{"formula": "GaN", "sg": "P63mc", "case": "Li on Ga's site at the threading mixed (a+c) dislocation, Burgers vector 1/3⟨11-23⟩, line along [0001], glide plane (1-100), lowest core structure found, one defect per 10.4 Å of line", "xc": "r²SCAN", "remark": "this method missed its lab check in Si; may not be converged with the cell's size; the clean core glided as it trapped holes", "binding energy to the dislocation (positive = attractive) at a Fermi level 0.5 eV above the VBM [eV]": 3.63, "binding energy to the dislocation (positive = attractive) at a Fermi level 1.99 eV above the VBM [eV]": 1.85}
{"formula": "AlN", "sg": "P63mc, no. 186", "case": "Se on N's site at the threading mixed (a+c) dislocation, Burgers vector 1/3⟨11-23⟩, line along [0001], glide plane (1-100), lowest core structure found, one defect per 10.0 Å of line", "xc": "HSE06 on r²SCAN geometries", "remark": "the same calculation in r2SCAN missed its lab check in Si; the core shifts or is rebuilt, so it depends on the defects' spacing; may not be converged with the cell's size", "dislocation binding energy with the Fermi level at the middle of the band gap, positive if attractive, defect charge +1 in the bulk and 0 at the dislocation core [eV]": 3.29, "dislocation binding energy of the defect with charge +1, positive if attractive [eV]": 3.10, "dislocation binding energy of the defect with charge 0, positive if attractive [eV]": 5.72}
{"formula": "AlAs", "sg": "F-43m, no. 216", "case": "Zn on Al's site at the Al core of the 90° Shockley partial, Burgers vector 1/6⟨112⟩, line along ⟨110⟩, glide plane (111), core structure: glide set, with the double-period reconstruction, one defect per 16.1 Å of line", "xc": "HSE06 on r²SCAN geometries", "remark": "the same calculation in r2SCAN missed its lab check in Si; includes the potential of a charged line, which depends on the cell", "binding energy to the dislocation (positive = attractive) at a Fermi level 0.94 eV above the VBM [eV]": 1.06, "binding energy to the dislocation (positive = attractive) at a Fermi level 1.68 eV above the VBM [eV]": -0.09}
{"formula": "AsGa", "sg": "F-43m, no. 216", "case": "interstitial Li at the Ga core of the Lomer edge dislocation, Burgers vector 1/2⟨110⟩, line along ⟨110⟩, glide plane (001), core structure: 5/7 ring, one defect per 16.0 Å of line", "xc": "HSE06 on r²SCAN geometries", "remark": "the same calculation in r2SCAN missed its lab check in Si; includes the potential of a charged line, which depends on the cell; the crystal between the cell's cores is strongly sheared", "dislocation binding energy of the defect with charge +1, positive if attractive [eV]": 0.65}
{"formula": "Si", "sg": "Fd-3m, no. 227", "case": "Cr on Si's site at the 90° Shockley partial, Burgers vector 1/6⟨112⟩, line along ⟨110⟩, glide plane (111), core structure: glide set, with the single-period reconstruction, one defect per 15.4 Å of line", "xc": "HSE06 on r²SCAN geometries", "remark": "the same calculation in r2SCAN missed its lab check", "dislocation binding energy with the Fermi level at the middle of the band gap, positive if attractive, defect charge 0 in the bulk and -1 at the dislocation core [eV]": 1.28, "dislocation binding energy of the defect with charge 0, positive if attractive [eV]": 1.13, "dislocation binding energy of the defect with charge -1, positive if attractive [eV]": 1.58}
{"formula": "CSi", "sg": "P63mc, no. 186", "case": "C vacancy at the C core of the basal 90° Shockley partial, 4H polytype, Burgers vector 1/3⟨1-100⟩, line along ⟨11-20⟩, glide plane (0001), core structure: glide set, with the single-period reconstruction, one defect per 12.3 Å of line", "xc": "HSE06 on r²SCAN geometries", "remark": "the same calculation in r2SCAN missed its lab check in Si; may include the metastable core's own relaxation", "dislocation binding energy with the Fermi level at the middle of the band gap, positive if attractive, defect charge +2 in the bulk and 0 at the dislocation core [eV]": 3.94, "dislocation binding energy of the defect with charge +2, positive if attractive [eV]": 2.10, "dislocation binding energy of the defect with charge 0, positive if attractive [eV]": 4.20}
{"formula": "Ge", "sg": "Fd-3m, no. 227", "case": "Bi on Ge's site at the 90° Shockley partial, Burgers vector 1/6⟨112⟩, line along ⟨110⟩, glide plane (111), core structure: glide set, with the double-period reconstruction, one defect per 16.1 Å of line", "xc": "HSE06 on r²SCAN geometries", "remark": "the same calculation in r2SCAN missed its lab check in Si; an electronic state is unsure", "dislocation binding energy of the defect with charge +1, positive if attractive [eV]": 0.36}
{"formula": "GaP", "sg": "F-43m, no. 216", "case": "Ni on Ga's site at the P core of the Lomer edge dislocation, Burgers vector 1/2⟨110⟩, line along ⟨110⟩, glide plane (001), core structure: 5/7 ring, one defect per 15.4 Å of line", "xc": "dielectric-dependent r²SCAN hybrid on r²SCAN geometries", "remark": "the same calculation in r2SCAN missed its lab check in Si; may be much too strong, as the cell's other dislocations add to the shear; includes the potential of a charged line, which depends on the cell; the crystal between the cell's cores is strongly sheared", "dislocation binding energy of the defect with charge -1, positive if attractive [eV]": 0.87}
{"formula": "InP", "sg": "F-43m, no. 216", "case": "Ni on In's site at the In core of the Lomer edge dislocation, Burgers vector 1/2⟨110⟩, line along ⟨110⟩, glide plane (001), core structure: 5/7 ring, one defect per 16.7 Å of line", "xc": "HSE06 on r²SCAN geometries", "remark": "the same calculation in r2SCAN missed its lab check in Si; may be much too strong, as the cell's other dislocations add to the shear; the crystal between the cell's cores is strongly sheared", "dislocation binding energy of the defect with charge 0, positive if attractive [eV]": 0.90}
{"formula": "Ta", "sg": "Im-3m, no. 229", "case": "interstitial S at the 1/2⟨111⟩ edge dislocation, Burgers vector 1/2⟨111⟩, line along ⟨112⟩, glide plane (110), one defect per 8.0 Å of line", "xc": "r²SCAN on PBEsol geometries", "remark": "this method missed its lab check", "defect–dislocation binding energy, positive for attraction [eV]": 1.40}
{"formula": "W", "sg": "Im-3m, no. 229", "case": "interstitial Cl at the ⟨100⟩ edge dislocation, Burgers vector ⟨100⟩, line along ⟨011⟩, glide plane (011), one defect per 8.9 Å of line", "xc": "RPBE on PBEsol geometries", "remark": "the same calculation in r2SCAN missed its lab check", "defect–dislocation binding energy, positive for attraction [eV]": 7.53}